Simulation summary

Within r2SCAN+U, CrSnF₄ (C2/c) is found to have a ⟨q_Bader⟩(Cr) of 1.59 e, a ⟨q_Bader⟩(Sn) of 1.68 e and a ⟨q_Bader⟩(F) of -0.82 e. Sc₄Rh₃Pt (R3̄m) was studied in DFT-r2SCAN, where its ⟨q_Bader⟩(Sc) equals 1.60 e, its ⟨q_Bader⟩(Rh) equals -1.50 e and its ⟨q_Bader⟩(Pt) equals -1.89 e. Within DFT-r2SCAN, Ca2Pd3Sn2 (C2/m) is found to have a ⟨q_Bader⟩(Ca) of 1.39 e, a ⟨q_Bader⟩(Pd) of -0.86 e and a ⟨q_Bader⟩(Sn) of -0.09 e. MoCoNi₂ (I4̄m2) was studied in DFT-r2SCAN, where its ⟨q_Bader⟩(Mo) equals 0.70 e, its ⟨q_Bader⟩(Co) equals -0.11 e and its ⟨q_Bader⟩(Ni) equals -0.29 e. Ir5CuZn6 (Cmmm) was studied in DFT-r2SCAN, where its ⟨q_Bader⟩(Ir) equals -0.70 e, its ⟨q_Bader⟩(Cu) equals 0.12 e and its ⟨q_Bader⟩(Zn) equals 0.56 e. Within DFT-r2SCAN, Ba₂Mg₁₆Ga (R3m) is found to have a ⟨q_Bader⟩(Ba) of 1.05 e and a ⟨q_Bader⟩(Ga) of -1.94 e. Nb₅Au₄Si₄ (I4/m) was studied in DFT-r2SCAN, where its ⟨q_Bader⟩(Nb) equals 0.98 e, its ⟨q_Bader⟩(Au) equals -0.91 e and its ⟨q_Bader⟩(Si) equals -0.31 e. Within DFT-r2SCAN, CoAu₃Sn₆ (P2₁/c) is found to have a ⟨q_Bader⟩(Co) of -0.30 e, a ⟨q_Bader⟩(Au) of -0.84 e and a ⟨q_Bader⟩(Sn) of 0.47 e. Pd3CuSb (P21/m) was studied in DFT-r2SCAN, where its ⟨q_Bader⟩(Pd) equals -0.25 e, its ⟨q_Bader⟩(Cu) equals 0.18 e and its ⟨q_Bader⟩(Sb) equals 0.57 e. Within r2SCAN+rVV10, C₈H₂₄Cl₄N₂Pd (P4₂/mnm) is found to have a ⟨q_Bader⟩(N) of -1.06 e, a ⟨q_Bader⟩(H) of 0.08 e, a ⟨q_Bader⟩(Pd) of 0.63 e, a ⟨q_Bader⟩(C) of 0.23 e and a ⟨q_Bader⟩(Cl) of -0.58 e. Within DFT-r2SCAN, Au₂InGa₂ (P6₃/mmc) is found to have a ⟨q_Bader⟩(Au) of -0.96 e, a ⟨q_Bader⟩(In) of 0.77 e and a ⟨q_Bader⟩(Ga) of 0.58 e. Within DFT-r2SCAN, MgAu₅As (P4/mmm) is found to have a ⟨q_Bader⟩(Mg) of 1.66 e, a ⟨q_Bader⟩(Au) of -0.36 e and a ⟨q_Bader⟩(As) of 0.16 e. Ca₂Zn₃Ga₂ (C2/m) was studied in DFT-r2SCAN, where its ⟨q_Bader⟩(Ca) equals 1.33 e, its ⟨q_Bader⟩(Zn) equals -0.39 e and its ⟨q_Bader⟩(Ga) equals -0.74 e. TlAgTcCl₆ (P3̄1c) was studied in r2SCAN+rVV10, where its ⟨q_Bader⟩(Tl) equals 0.80 e, its ⟨q_Bader⟩(Ag) equals 0.65 e, its ⟨q_Bader⟩(Tc) equals 1.72 e and its ⟨q_Bader⟩(Cl) equals -0.53 e. Cr₂Ni₆Pd (C2/m) was studied in DFT-r2SCAN, where its ⟨q_Bader⟩(Cr) equals 0.88 e, its ⟨q_Bader⟩(Ni) equals -0.19 e and its ⟨q_Bader⟩(Pd) equals -0.61 e. LaMnRuSi2 (I-4m2) was studied in DFT-r2SCAN, where its ⟨q_Bader⟩(La) equals 1.51 e, its ⟨q_Bader⟩(Mn) equals 0.41 e, its ⟨q_Bader⟩(Ru) equals -0.95 e and its ⟨q_Bader⟩(Si) equals -0.48 e. CaNi₂O(PO₄)₂ (Pnma) was studied in r2SCAN+U, where its ⟨q_Bader⟩(Ca) equals 1.67 e, its ⟨q_Bader⟩(Ni) equals 1.53 e, its ⟨q_Bader⟩(P) equals 3.88 e and its ⟨q_Bader⟩(O) equals -1.39 e. Within DFT-r2SCAN, HfCr₃Pt₁₂ (P4/mmm) is found to have a ⟨q_Bader⟩(Hf) of 2.00 e, a ⟨q_Bader⟩(Cr) of 1.18 e and a ⟨q_Bader⟩(Pt) of -0.46 e. LiInZrBr₆ (P3̄1c) was studied in r2SCAN+rVV10, where its ⟨q_Bader⟩(Li) equals 0.91 e, its ⟨q_Bader⟩(In) equals 0.80 e, its ⟨q_Bader⟩(Zr) equals 2.27 e and its ⟨q_Bader⟩(Br) equals -0.66 e. Within DFT-r2SCAN, NpH2 (Fm-3m) is found to have a ⟨q_Bader⟩(Np) of 1.47 e and a ⟨q_Bader⟩(H) of -0.74 e. Within r2SCAN+U, La₇Mo₇O₃₀ (R3̄) is found to have a ⟨q_Bader⟩(La) of 2.25 e, a ⟨q_Bader⟩(Mo) of 2.74 e and a ⟨q_Bader⟩(O) of -1.16 e. Within r2SCAN+rVV10, Ra₂H₂S (P3̄m1) is found to have a ⟨q_Bader⟩(Ra) of 1.49 e, a ⟨q_Bader⟩(H) of -0.75 e and a ⟨q_Bader⟩(S) of -1.48 e. Within DFT-r2SCAN, Mg₆Ag₅Sn (Immm) is found to have a ⟨q_Bader⟩(Mg) of 1.55 e, a ⟨q_Bader⟩(Ag) of -1.54 e and a ⟨q_Bader⟩(Sn) of -1.59 e. Within DFT-r2SCAN, Ag₃PS₃ (C2/c) is found to have a ⟨q_Bader⟩(Ag) of 0.41 e, a ⟨q_Bader⟩(P) of 0.92 e and a ⟨q_Bader⟩(S) of -0.71 e. Within DFT-r2SCAN, ThP₂N₄ (C2) is found to have a ⟨q_Bader⟩(Th) of 2.58 e, a ⟨q_Bader⟩(P) of 2.82 e and a ⟨q_Bader⟩(N) of -2.06 e. Ag₂Cr₂O₇ (C2/m) was studied in DFT-r2SCAN, where its ⟨q_Bader⟩(Ag) equals 0.91 e, its ⟨q_Bader⟩(Cr) equals 2.18 e and its ⟨q_Bader⟩(O) equals -0.88 e. Within r2SCAN+rVV10, CsMnAs (P4/nmm) is found to have a ⟨q_Bader⟩(Cs) of 0.67 e, a ⟨q_Bader⟩(Mn) of 0.82 e and a ⟨q_Bader⟩(As) of -1.48 e. Within r2SCAN+rVV10, C₂₂H₂₆F₆N₆O₈PtS₂ (P1̄) is found to have a ⟨q_Bader⟩(N) of -1.09 e, a ⟨q_Bader⟩(H) of 0.17 e, a ⟨q_Bader⟩(Pt) of 0.92 e, a ⟨q_Bader⟩(C) of 0.38 e, a ⟨q_Bader⟩(O) of -1.26 e and a ⟨q_Bader⟩(S) of 3.51 e. La2MnPt7P3 (I-4m2) was studied in DFT-r2SCAN, where its ⟨q_Bader⟩(La) equals 1.70 e, its ⟨q_Bader⟩(Mn) equals 1.12 e, its ⟨q_Bader⟩(Pt) equals -0.56 e and its ⟨q_Bader⟩(P) equals -0.20 e. Within r2SCAN+U, AmVSiO5 (P-1) is found to have a ⟨q_Bader⟩(Am) of 2.09 e, a ⟨q_Bader⟩(V) of 2.02 e, a ⟨q_Bader⟩(Si) of 3.31 e and a ⟨q_Bader⟩(O) of -1.48 e. K₃Ce₃GeS₈ (R3̄m) was studied in r2SCAN+rVV10, where its ⟨q_Bader⟩(K) equals 0.82 e, its ⟨q_Bader⟩(Ce) equals 1.95 e, its ⟨q_Bader⟩(Ge) equals 0.93 e and its ⟨q_Bader⟩(S) equals -1.15 e. Within r2SCAN+rVV10, Sr₅PbS₆ (C2/m) is found to have a ⟨q_Bader⟩(Sr) of 1.52 e, a ⟨q_Bader⟩(Pb) of 1.04 e and a ⟨q_Bader⟩(S) of -1.44 e.